{"formula": "fcc Co", "case": "(001) face, 13.8 Å slab", "xc": "GGA-PBEsol", "net spin moment [μ_B/atom]": 1.69}
{"formula": "NbCr5C6", "sg": "Pmmm", "xc": "DFT-LDA", "remark": "doubtful", "net spin moment [μ_B/atom]": 0.34}
{"formula": "Ni3PtCo3Fe", "sg": "P4mm", "xc": "GGA-PBE", "net spin moment [μ_B/atom]": 1.31}
{"formula": "Ni3Fe", "case": "(111) film, about 10 Å thick", "xc": "GGA-PBEsol", "net spin moment [μ_B/atom]": 1.26}
{"formula": "CoFeB2", "sg": "Pmn21", "xc": "WC", "net spin moment [μ_B/atom]": 0.29}
{"formula": "Al6NiCoRu4", "sg": "Cmmm", "case": "(010) face, 6.2 Å slab", "xc": "GGA-PBEsol", "net spin moment [μ_B/atom]": 0.00}
{"formula": "CoCu2", "sg": "C2/m", "xc": "GGA-PBEsol", "net spin moment [μ_B/atom]": 0.51}
{"formula": "PdPtFe2", "sg": "Pmmm", "case": "(110) face, 8.7 Å slab", "xc": "vdW-DF", "net spin moment [μ_B/atom]": 1.67}
{"formula": "Co2PdPt", "sg": "Pmmm", "xc": "r²SCAN+rVV10", "net spin moment [μ_B/atom]": 1.22}
{"formula": "CoFeAl3", "sg": "Cm", "xc": "GGA-PBE", "net spin moment [μ_B/atom]": 0.43}
{"formula": "Bi2MnSe2Te2", "sg": "R-3m", "xc": "GGA-PBE", "net spin moment [μ_B/atom]": 0.71}
{"formula": "SnMn3", "sg": "P63/mmc", "xc": "GGA-PBE", "net spin moment [μ_B/atom]": 1.30}
{"formula": "YGdSb2", "sg": "R-3m", "case": "(11-20) face, 4.4 Å slab", "xc": "GGA-PBE", "net spin moment [μ_B/atom]": 1.75}
{"formula": "CrBiS2Br2", "sg": "Pmm2", "case": "isolated sheet, 2-layer stack", "xc": "r²SCAN", "net spin moment [μ_B/atom]": 0.50}
{"formula": "CrAgTe2", "sg": "R3m", "xc": "HSE", "net spin moment [μ_B/atom]": 0.75}
{"formula": "CoMnAs", "sg": "Pmm2", "xc": "GGA-PBEsol", "net spin moment [μ_B/atom]": 0.99}
{"formula": "Ni5Pd", "case": "slab model of the (100) surface, around 8 Å thick, {110} surface in the parent cubic setting, substitutional Mn on the outermost Ni sites", "xc": "GGA-PBE", "net spin moment [μ_B/atom]": 1.73}
{"formula": "CoRh", "sg": "R-3m", "xc": "r²SCAN", "net spin moment [μ_B/atom]": 1.42}
{"formula": "Cr2NiSe4", "sg": "Fd-3m", "xc": "RPBE", "remark": "doubtful", "net spin moment [μ_B/atom]": 0.63}
{"formula": "AlNiO3", "sg": "R-3", "xc": "GGA-PBEsol", "net spin moment [μ_B/atom]": 0.20}
{"formula": "YCoNi4", "sg": "Cmmm", "xc": "GGA-PBE", "net spin moment [μ_B/atom]": 0.44}
{"formula": "MnZnTe2", "sg": "P312", "xc": "GGA-PBE", "remark": "not the ground state", "net spin moment [μ_B/atom]": 1.11}
{"formula": "SnFeMn2", "sg": "Ama2", "case": "(100) face, 4.2 Å slab", "xc": "GGA-PBEsol", "net spin moment [μ_B/atom]": 2.27}
{"formula": "cubic Heusler Mn3Ge", "sg": "Fm-3m", "experiment": "Mn3Ge (D0_22, I4/mmm): saturation moment per atom 0.23 μB (298 K, composition Mn3.4Ge)", "xc": "GGA-PBEsol", "remark": "doubtful", "net spin moment [μ_B/atom]": 0.26}
{"formula": "MnTiSb2", "sg": "P-3m1", "xc": "GGA-PBEsol", "net spin moment [μ_B/atom]": 0.92}
{"formula": "AlMnY", "sg": "P4/nmm", "case": "(100) face, 6.3 Å slab", "xc": "DFT-LDA", "net spin moment [μ_B/atom]": 0.72}
{"formula": "WFe", "sg": "Pm-3m", "xc": "DFT-LDA", "net spin moment [μ_B/atom]": 0.81}
{"formula": "V2TiHfO8", "sg": "Pm", "xc": "r²SCAN", "net spin moment [μ_B/atom]": 0.17}
{"formula": "eta carbide (Fe2C)", "experiment": "Fe2C (χ, C2/c): saturation moment per atom 1.17 μB", "xc": "GGA-PBEsol", "net spin moment [μ_B/atom]": 0.99}
{"formula": "L10 NiPt", "sg": "P4/mmm", "case": "(110) surface, 13.3 Å film", "xc": "vdW-DF-cx", "net spin moment [μ_B/atom]": 0.53}
{"formula": "Al2AgCo", "sg": "P4/mmm", "case": "(110) face, 6.0 Å slab", "xc": "GGA-PBEsol", "net spin moment [μ_B/atom]": 0.11}
{"formula": "NiFe3P2", "sg": "Pmn21", "case": "(100) face, 7.0 Å slab", "xc": "WC", "net spin moment [μ_B/atom]": 0.88}